Simulation summary

polar o-phase (Pca21) HfO2 (111) film with 5 layers of metal ions and vacuum on both sides, polar c axis, 1 O replaced with Cl (2 Cl per O) on each face of a 45 Å² surface cell by r²SCAN+rVV10 (remark: not checked against measurements; it may have no barrier to the lower form; only metastable) -> vacuum level at the polarization's positive face minus that at its negative face -2.05 eV, change in ionisation energy from the bare film (from the bulk band edge, mean of both faces) 0.77 eV